Computed values

Calculations on Ga7Ni3 in No. 229 (temperature: 300) with Boltzmann equation in r²SCAN (remark: without scattering by electrons; metallic, and in good metals electrons carry most of the heat; the lattice part leaves out scattering by electrons, so may be too high) yield an average lattice thermal conductivity at 300 K (r2SCAN) of 2.8 W/m·K, a lattice contribution to the thermal conductivity along the least conducting axis at 300 K, calculated by solving the BTE with the r²SCAN functional of 2.76 W/m·K and a lattice thermal conductivity anisotropy ratio κ_max/κ_min at 300 K (BTE, r2SCAN) of 1.00.
With Meep, on r²SCAN, we obtain for Al12Re in No. 204 an ER of the wire-grid polarizer (WGP) at 248 nm of 25.9 dB and an optical transmission through the wire-grid polarizer (WGP) at 248 nm of 61 %.
Calculations on ZnNi5Fe4 in No. 123 with r²SCAN yield a bulk modulus B_0 of 188 GPa.
With linear response in r²SCAN, we obtain for Au2PdBa6 in No. 58 a total EPC strength of 0.205.